DFT results

DFT-HSE06 run on tetragonal calcium chromium manganese phosphide (CaCrMnP2) [I-4m2], (100)-plane biaxial strain: -3% finished: net magnetic moment = 1.22 μB/atom
DSH run on tetragonal FeCuC5N6O [I4mm], (001)-plane biaxial strain: -2.4% finished: net magnetic moment = 0.07 μB/atom
DFT-PBEsol run on tetragonal intermetallic FePd2Cu [P4/mmm], uniaxially strained by -1.5% along [001] finished: net magnetic moment = 0.88 μB/atom
rSCAN run on cubic ordered Ba0.5Sr0.5FeO3 [Fm-3m] finished: net magnetic moment = 0.80 μB/atom